compound & symmetry & functional & result \\
\hline
BeGe2F6 & C2, monoclinic & r²SCAN+rVV10 & average volume per atom 14.3 Å³/atom \\
MgCuAs & Pnma, orthorhombic & r²SCAN & volumetric mass density 5.56 g/cc; ΔE vs. competing phases 15 meV per atom; cohesion energy 3.26 eV per atom \\
Hg3TiMoO2F8 & Pc, monoclinic & r²SCAN & average volume per atom 17.3 Å³/atom \\
Zr4Ni4Pb3Bi & P-43m, cubic & GGA-PBEsol & logarithmic average phonon frequency ω_log 18.6 meV; λ × mean-squared phonon energy 58 meV² \\